Simulation summary

| Formula | Symmetry | System | Method | Remark | Result |
|---|---|---|---|---|---|
| a 6-layer stack of InSe in AbbA BccB AbbA BccB AbbA BccB stacking | - | sites lettered from the bottom, anions in capitals | DFT-LDA | not checked against measurements | mean electrostatic potential at layer 2's atoms minus layer 1's (from the bottom) 4.9 mV; mean electrostatic potential at layer 3's atoms minus layer 2's (from the bottom) 22.8 mV; mean electrostatic potential at layer 4's atoms minus layer 3's (from the bottom) -18.0 mV; mean electrostatic potential at layer 5's atoms minus layer 4's (from the bottom) 16.3 mV; mean electrostatic potential at layer 6's atoms minus layer 5's (from the bottom) -39.1 mV |
| pristine (-111) facet of m-HfO2 | - | surface Hf atom (bonded to 6 O, and to N of the adsorbate; 1.4 Å below the adsorbate-free surface's top heavy atom; one of 2 alike) beside intact adsorbed N2H4, coverage 0.76 × 10¹⁴ cm⁻² | r²SCAN on r²SCAN+rVV10 geometries | - | Bader charge of Hf (ground state) 2.62 e; Bader charge of Hf (with the core hole, counting its charge) 2.75 e; range of the initial-state Hf 4f7/2 shifts over the like atoms (highest less lowest) 0.08 eV |
| GaSb (gallium antimonide) | #216 | Be substituting for Ga at the (110) antiphase boundary, -1 charge state, referenced to the corresponding site in the bulk | r²SCAN (VASP) | not checked against measurements | site energy (1.0 Å from the fault's middle, beside 1 Ga and 3 Sb) 0.196 eV; site energy (3.3 Å from the fault's middle, beside 4 Sb) -0.014 eV; site energy (5.4 Å from the fault's middle, beside 4 Sb) 0.000 eV |
| Si(100)-(2×1):H with H–Si–Si–H dimers | - | C atom (in C6H18N3Sn; bonded to 3 H and N; one of 6 alike) of reacted Sn(NMe2)4 (split into C6H18N3Sn (on Si) and C2H6N (on Si)), coverage 0.85 × 10¹⁴ cm⁻² | r²SCAN+rVV10 | other products may be lower | shortest bond length C-H 1.09 Å; longest bond length C-H 1.10 Å; bond length C-N 1.46 Å; height above the adsorbate-free surface's top heavy atom 5.3 Å |